A freestanding sheet of MgZnPI (uniaxial strain εyy = +3%, y in-plane and ⊥ shortest lattice vector) was studied in HSE06@PBE (remark: doubtful), where its electron affinity equals 1.9 eV.
A freestanding sheet of ordered SnS0.5Se0.5 was studied in DFT-PBE, where its electron affinity equals 3.3 eV.
A freestanding sheet of gallium selenide GaSe was studied in HSE06@PBE, where its electron affinity equals 3.4 eV.
Within DFT-r2SCAN, a sheet of MoSeTe (remark: doubtful) is found to have an electron affinity of 4.8 eV.
Within HSE06@PBE, a freestanding sheet of MoSSe (biaxial in-plane strain ε = -1%) (remark: doubtful) is found to have an electron affinity of 3.2 eV.
A freestanding sheet of GeBrI (biaxial in-plane strain ε = +1%) was studied in DFT-PBEsol (remark: doubtful), where its electron affinity equals 4.2 eV.
A freestanding sheet of WSSe was studied in rSCAN (remark: doubtful), where its electron affinity equals 3.5 eV.
A freestanding sheet of bismuth telluride Bi2Te3 was studied in DFT-r2SCAN, where its electron affinity equals 4.4 eV.
A freestanding sheet of CrPSe4 (biaxial in-plane strain ε = +1.2%) was studied in DFT-PBEsol, where its electron affinity equals 5.1 eV.
A freestanding sheet of ordered BiBr1.5I1.5 (+4.8% in-plane uniaxial strain perpendicular to the shortest lattice vector, other dimensions fixed) was studied in DFT-r2SCAN (remark: doubtful), where its electron affinity equals 4.2 eV.
Within PW91, a freestanding sheet of GeSb2S4 (remark: doubtful) is found to have an electron affinity of 5.0 eV.
Within DFT-PBEsol, a freestanding sheet of ordered Hf0.5Zr0.5Se2 is found to have an electron affinity of 5.2 eV.
Within DFT-PBE, a freestanding sheet of SnPtS3Se (uniaxially strained by +6% along a shortest lattice vector, transverse dimensions unchanged) (remark: doubtful) is found to have an electron affinity of 5.1 eV.
A sheet of Ga2TeSe was studied in HSE06@PBE (remark: doubtful), where its electron affinity equals 4.1 eV.
A sheet of FePTe3 (+2% uniaxial strain in its plane, at right angles to a shortest lattice vector) was studied in DFT-PBEsol, where its electron affinity equals 4.7 eV.
Within HSEsol, a freestanding sheet of ordered Zr0.5Ti0.5Se2 (biaxial in-plane strain ε = +1%) is found to have an electron affinity of 5.3 eV.